4H-SiC, interstitial Cr atom, 4H polytype, charge +1, 1 unpaired electron, no free-carrier scattering, direction-averaged / HSE06 (partly with r²SCAN force constants) + T-matrix and Boltzmann transport (remark: the same calculation in r2SCAN missed its lab check on dopants that give free carriers; the defect's scattering is probably a little low; leaves out scattering by the defect's spin or reorientation) / defect density threshold for 10% suppression of κ$_{ph}$ at T = 300 K 7.5e+18 cm⁻³ / defect density threshold for 50% suppression of κ$_{ph}$ at T = 300 K 1.1e+20 cm⁻³
wurtzite AlN in P6$_{3}$mc, no. 186, Cr incorporated on the Al sublattice, orientation-averaged, defect charge -1, spin moment 4 μ$_{B}$, neglecting scattering by free electrons and holes / HSE06 (partly with r²SCAN force constants) + T-matrix and Boltzmann transport (remark: the same calculation in r2SCAN missed its lab check on dopants that give free carriers; the defect's scattering is probably a little low; leaves out scattering by the defect's spin or reorientation) / defect density threshold for 10% suppression of κ$_{ph}$ at T = 300 K 3.4e+18 cm⁻³ / defect density threshold for 50% suppression of κ$_{ph}$ at T = 300 K 6.1e+19 cm⁻³
beta-Ga$_{2}$O$_{3}$ in C2/m, no. 12, W incorporated on the Ga sublattice, Ga_oct site, q = +2, 1 unpaired electron, phonon–free-carrier scattering neglected, directional average / PBEsol (partly with r²SCAN force constants) + T-matrix and Boltzmann transport (remark: the same calculation in r2SCAN missed its lab check on dopants that give free carriers; the defect's scattering is probably a little low; leaves out scattering by the defect's spin or reorientation) / defect density threshold for 10% suppression of κ$_{ph}$ at T = 300 K 3.3e+19 cm⁻³ / defect density threshold for 50% suppression of κ$_{ph}$ at T = 300 K 5.7e+20 cm⁻³
monoclinic HfO$_{2}$, interstitial C atom, charge state 0, orientational average / r²SCAN + T-matrix and Boltzmann transport (remark: this method missed its lab check; the host's anharmonic force constants fit less well than usual; its structure depends on the supercell's size) / defect density threshold for 10% suppression of κ$_{ph}$ at T = 300 K 7.3e+19 cm⁻³
cubic InP in F$\bar{4}$3m, no. 216, interstitial Na atom, q = +1, without phonon-carrier scattering / PBEsol (partly with r²SCAN force constants) + T-matrix and Boltzmann transport (remark: the same calculation in r2SCAN missed its lab check on dopants that give free carriers; the defect's scattering is probably a little low) / defect density threshold for 10% suppression of κ$_{ph}$ at T = 300 K 9.1e+18 cm⁻³ / defect density threshold for 50% suppression of κ$_{ph}$ at T = 300 K 1.4e+20 cm⁻³
diamond-cubic Ge in Fd$\bar{3}$m, no. 227, Na substitutional, net charge -3, off-centre Na in the optimised geometry, akin to an interstitial with an adjacent vacancy, scattering by mobile carriers omitted / r²SCAN + T-matrix and Boltzmann transport (remark: this method missed its lab check on dopants that give free carriers; rough, as an atom is too loosely held to be harmonic) / defect density threshold for 10% suppression of κ$_{ph}$ at T = 300 K 3.7e+18 cm⁻³ / defect density threshold for 50% suppression of κ$_{ph}$ at T = 300 K 5.7e+19 cm⁻³
corundum (Al$_{2}$O$_{3}$), Zr incorporated on the Al sublattice, charge q = 0, spin moment 1 μ$_{B}$, orientationally averaged / HSE06 (partly with r²SCAN force constants) + T-matrix and Boltzmann transport (remark: the same calculation in r2SCAN missed its lab check; leaves out scattering by the defect's spin or reorientation) / defect density threshold for 10% suppression of κ$_{ph}$ at T = 300 K 1.9e+19 cm⁻³ / defect density threshold for 50% suppression of κ$_{ph}$ at T = 300 K 3.4e+20 cm⁻³
zinc-blende GaP in F$\bar{4}$3m, no. 216, Ru incorporated on the Ga sublattice, q = +1, without phonon-carrier scattering / r²SCAN + T-matrix and Boltzmann transport (remark: this method missed its lab check on dopants that give free carriers; the defect's scattering is probably a little low) / defect density threshold for 10% suppression of κ$_{ph}$ at T = 300 K 3.5e+19 cm⁻³ / defect density threshold for 50% suppression of κ$_{ph}$ at T = 300 K 4.9e+20 cm⁻³
rutile SnO$_{2}$ in P4$_{2}$/mnm, no. 136, Ga incorporated on the Sn sublattice, charge state +1, free-carrier scattering neglected, directionally averaged / r²SCAN + T-matrix and Boltzmann transport (remark: this method missed its lab check on dopants that give free carriers; the defect's scattering is probably a little low) / defect density threshold for 10% suppression of κ$_{ph}$ at T = 300 K 1.7e+19 cm⁻³ / defect density threshold for 50% suppression of κ$_{ph}$ at T = 300 K 2.5e+20 cm⁻³
zinc-blende GaAs in F$\bar{4}$3m, no. 216, interstitial Co atom, defect charge +1, spin moment 2 μ$_{B}$, phonon-electron scattering not included / r²SCAN + T-matrix and Boltzmann transport (remark: this method missed its lab check on dopants that give free carriers; the defect's scattering is probably a little low; leaves out scattering by the defect's spin or reorientation) / defect density threshold for 10% suppression of κ$_{ph}$ at T = 300 K 2.6e+19 cm⁻³ / defect density threshold for 50% suppression of κ$_{ph}$ at T = 300 K 3.9e+20 cm⁻³
zinc-blende GeSi in F-43m, Ir on Ge's site, ordered model, neutral, 1 unpaired electron / r²SCAN + T-matrix and Boltzmann transport (remark: this method missed its lab check; leaves out scattering by the defect's spin or reorientation; the real, disordered material conducts heat much less well) / defect density threshold for 10% suppression of κ$_{ph}$ at T = 300 K 5.7e+17 cm⁻³ / defect density threshold for 50% suppression of κ$_{ph}$ at T = 300 K 1.6e+19 cm⁻³
BN in F$\bar{4}$3m, no. 216, interstitial Zn atom, charge state q = 0 / HSE06 (partly with r²SCAN force constants) + T-matrix and Boltzmann transport (remark: the same calculation in r2SCAN missed its lab check; from a small supercell, whose images affect the defect strongly) / defect density threshold for 10% suppression of κ$_{ph}$ at T = 300 K 1.4e+18 cm⁻³ / defect density threshold for 50% suppression of κ$_{ph}$ at T = 300 K 2.3e+19 cm⁻³